We ran r2SCAN+rVV10 on a neutral missing Ag atom in Ag3PSe4 in I-42m, tetragonal (Wyckoff position 4d at (0, 0.5, 0.25), in the Ag-rich limit) (remark: Another defect let the crystal relax to a form that is 10 meV per atom lower, so the crystal is unstable at 0 K) and found that its unrelaxed formation energy is 0.83 eV.

When a neutral missing Te atom in pyrite-type manganese ditelluride (tellurium chemical potential at its upper limit) is calculated with r2SCAN+rVV10, the unrelaxed formation energy is 1.86 eV and the change of net moment is 0.0 μB.

When a neutral missing Cu atom in NaCuTe in P4/nmm, tetragonal (copper chemical potential at its upper limit) is calculated with r2SCAN meta-GGA, the unrelaxed formation energy is -0.26 eV.

When a neutral missing C atom in Ti2CN in P4/mmm, tetragonal (carbon chemical potential at its upper limit) is calculated with r2SCAN meta-GGA, the unrelaxed formation energy is 1.44 eV and the change of net moment is 0.0 μB.

We ran r2SCAN meta-GGA on a neutral missing Hf atom in Ca2HfO4 in Pbam, orthorhombic (hafnium chemical potential at its upper limit) and found that its unrelaxed formation energy is 17.78 eV and its change of net moment is 2 μB.

We ran r2SCAN+rVV10 on a neutral missing Bi atom in Bi2OS2 in P4/nmm, tetragonal (Wyckoff position 2c at (0.25, 0.25, 0.63), Bi-rich limit) and found that its unrelaxed formation energy is 4.12 eV and its change of net moment is 1 μB.

We ran r2SCAN meta-GGA on a neutral missing Y atom in YB2C in Pbam, orthorhombic (yttrium chemical potential at its upper limit) and found that its unrelaxed formation energy is 4.40 eV.

We ran r2SCAN meta-GGA on a neutral missing Cu atom in Ti2Cu3 in P4/nmm, tetragonal (Wyckoff position 2c at (0.25, 0.25, 0.46), Cu-rich limit) and found that its unrelaxed formation energy is 1.50 eV and its change of net moment is 0.1 μB.

We ran r2SCAN meta-GGA on a neutral missing O atom in Hf7ZrO16 in P1, triclinic (1a site (0.68, 0.43, 0.3), O-rich conditions) and found that its unrelaxed formation energy is 6.60 eV and its change of net moment is 0.0 μB.

We ran r2SCAN meta-GGA on a neutral missing vanadium atom in A15 V3Au (vanadium chemical potential at its upper limit) and found that its unrelaxed formation energy is 2.32 eV and its change of net moment is 2.4 μB.

We ran r2SCAN meta-GGA on a neutral missing Sc atom in scandium trialuminide in R-3m, rhombohedral (3a site (0, 0, 0), Sc-rich conditions) and found that its unrelaxed formation energy is 2.55 eV and its change of net moment is 0.0 μB.

When a neutral missing Ta atom in lithiotantite (LiTa3O8) (Wyckoff 4e, x = 0.25, y = 0.74, z = 0.42, tantalum-rich growth conditions) is calculated with r2SCAN meta-GGA, the unrelaxed formation energy is 19.80 eV and the change of net moment is 1 μB.

We ran r2SCAN meta-GGA on a neutral missing B atom in FeB-type manganese monoboride (boron chemical potential at its upper limit) and found that its unrelaxed formation energy is 2.40 eV and its change of net moment is 2 μB.

When a neutral missing Y atom in YRuGa3 in Pm-3m, cubic (yttrium chemical potential at its upper limit) is calculated with r2SCAN meta-GGA, the unrelaxed formation energy is 4.07 eV and the change of net moment is 0.0 μB.

When a neutral Ti vacancy in TiAl2 in I41/amd (Ti-rich) is calculated with r2SCAN meta-GGA, the unrelaxed formation energy is 2.39 eV and the change of net moment is 0.0 μB.

When a neutral Co vacancy in Co5GaAl2B2 in P4/mbm (site 8j at 0.07 0.22 0.5, Co-rich) is calculated with r2SCAN meta-GGA, the unrelaxed formation energy is 1.60 eV and the change of net moment is 0.9 μB.